{"formula": "monoclinic O2Zr", "case": "vacancy–yttrium complex (v_O–Y_Zr), charge 0, spin 1/2, on the O site with 3 Zr at a mean 2.09 Å, about C1 symmetry, nucleus: Zr with 6 O at 2.04 to 2.26 Å, with the most spin", "xc": "DD-PBE0 on HSE06 geometries", "remark": "not checked against measurements", "⁹¹Zr nuclear quadrupole coupling constant (NQCC) [MHz]": -50.0}
{"formula": "ordered Hf0.5Zr0.5O2", "sg": "Pc", "case": "vacancy–tungsten complex (v_O–W_Hf), polar orthorhombic phase, Hf and Zr in alternate (001) planes, charge 0, spin 1, on the O site with 2 Hf and 2 Zr at a mean 2.19 Å, about C1 symmetry, nucleus: Zr with 6 O at 2.04 to 2.36 Å, 3.3 Å from the atom with the most spin", "xc": "DFT-HSE06", "remark": "not checked against measurements", "⁹¹Zr nuclear quadrupole coupling constant (NQCC) [MHz]": -25.1, "nuclear quadrupole coupling asymmetry η": 0.76}
{"formula": "AlN", "case": "zirconium–boron complex (Zr_Al–B_Al), charge 0, spin 1/2, about C1 symmetry, nucleus: Zr with 5 N at 2.08 to 2.77 Å, part of the defect and with the most spin", "xc": "PBEsol on HSE06 geometries", "remark": "not checked against measurements", "⁹¹Zr nuclear quadrupole coupling constant (NQCC) [MHz]": -24.0}
{"formula": "ZrSiO4", "sg": "I41/amd", "case": "F on O's site, charge 0, spin 1/2, about Cs symmetry, nucleus: Zr with 7 O at 2.06 to 2.28 Å and 1 F at 2.28 Å, 3.91 Å from the atom with the most spin", "xc": "r2SCAN on HSE06 geometries", "remark": "not checked against measurements; this charge is never the stable one", "⁹¹Zr nuclear quadrupole coupling constant (NQCC) [MHz]": -34.7}
{"formula": "orthorhombic HfO2", "sg": "Pca21", "case": "zirconium–carbon complex (Zr_Hf–C_O), charge +1, spin 1/2, on the O site with 4 Hf at a mean 2.18 Å, about C1 symmetry, nucleus: Zr with 7 O at 1.97 to 2.80 Å and 1 C at 2.25 Å, part of the defect, 2.25 Å from the atom with the most spin", "xc": "PBEsol on HSE06 geometries", "remark": "the electron may be partly the host's own", "⁹¹Zr nuclear quadrupole coupling constant (NQCC) [MHz]": 49.2, "N↑ − N↓ in the atom's Voronoi cell [electrons]": 0.004}